formula; symmetry; case; method; result
Ga4SbBi3; R3m; +1.12% shear strain between [1-100] and [0001]; PBEsol; "D(E) averaged from about 0.2 eV below to about 0.2 eV above E_F 0.083 states/eV per atom; E_strain 0.240 meV/atom; τ_shear 0.222 GPa"
orthorhombic PdAg₂Se; Cmcm, orthorhombic; -; optPBE-vdW; D(E) averaged from about 0.2 eV below to about 0.2 eV above E_F 0.140 states/eV per atom
rhombohedral Mn₃Fe₂Co₂; R3m, rhombohedral; +0.5% biaxial strain parallel to (0001); r2SCAN; "D(E) averaged from about 0.2 eV below to about 0.2 eV above E_F 1.435 states/eV per atom; E_strain 1.134 meV/atom; ⟨σ_∥⟩ (tension positive) 3.512 GPa"
rhombohedral SmInTe₂; R3̄m, rhombohedral; -; rMS-RPBEl; "D(E) averaged from about 0.2 eV below to about 0.2 eV above E_F 1.531 states/eV per atom; mean Fermi speed 1.386 10⁵ m/s; spin polarisation near the Fermi level 71.02 %; highest spin moment of any atom 5.381 Bohr magnetons"
cubic SrZn₄Sn; F4̄3m, cubic; -; r2SCAN; D(E) averaged from about 0.2 eV below to about 0.2 eV above E_F 0.445 states/eV per atom
α-Ti₃Au; Pm3̄m, cubic; -; r2SCAN; "D(E) averaged from about 0.2 eV below to about 0.2 eV above E_F 1.473 states/eV per atom; mean Fermi speed 1.929 10⁵ m/s"
tetragonal AuCu₂AsSe₄; P4̄2m, tetragonal; -; PBEsol; D(E) averaged from about 0.2 eV below to about 0.2 eV above E_F 0.615 states/eV per atom
monoclinic SnWSe₄; P2/m, monoclinic; -; revTPSS; D(E) averaged from about 0.2 eV below to about 0.2 eV above E_F 0.366 states/eV per atom
AgZn5; Cmmm; +2.4% biaxial strain in the (001) plane; vdW-DF-cx; D(E) averaged from about 0.2 eV below to about 0.2 eV above E_F 0.277 states/eV per atom
orthorhombic YAl; Cmcm, orthorhombic; -; PBEsol; "D(E) averaged from about 0.2 eV below to about 0.2 eV above E_F 1.180 states/eV per atom; mean Fermi speed 2.694 10⁵ m/s; arithmetic mean of the Voigt and Reuss shear moduli 36.76 GPa; modulus of elasticity (Hill average) 92.02 GPa; ν_VRH 0.252; longitudinal wave velocity of the polycrystalline aggregate 5.235 km/s"
orthorhombic La₄CoBiSb; Amm2, orthorhombic; ε = +3% along [100], all other strain components zero; HSE06; "D(E) averaged from about 0.2 eV below to about 0.2 eV above E_F 0.539 states/eV per atom; E_strain 8.061 meV/atom; σ (uniaxial, tension positive) 2.643 GPa"
tetragonal Mg₂ZrAg; I4/mmm, tetragonal; -; PBEsol; D(E) averaged from about 0.2 eV below to about 0.2 eV above E_F 0.467 states/eV per atom
tetragonal Sr₂Zn₃Ga₄Pb; P4̄m2, tetragonal; [110] axis strained uniaxially by +0.8%; mBEEF; D(E) averaged from about 0.2 eV below to about 0.2 eV above E_F 0.327 states/eV per atom
Ag4Sn; C2/m; +3.6% biaxial strain in the (100) plane, other dimensions held; GAM; D(E) averaged from about 0.2 eV below to about 0.2 eV above E_F 0.309 states/eV per atom
orthorhombic La₂Rh₂PdSi₃; Amm2, orthorhombic; -; PBEsol; D(E) averaged from about 0.2 eV below to about 0.2 eV above E_F 0.473 states/eV per atom
monoclinic CoNi₄Cu₃; P2/m, monoclinic; -; WC; "D(E) averaged from about 0.2 eV below to about 0.2 eV above E_F 1.120 states/eV per atom; spin polarisation near the Fermi level -61.62 %; highest spin moment of any atom 1.719 Bohr magnetons"